Calculated properties

HfFeAuSi2 (space group I-4m2, #119) by GGA-PBEsol => volume 15 A^3/atom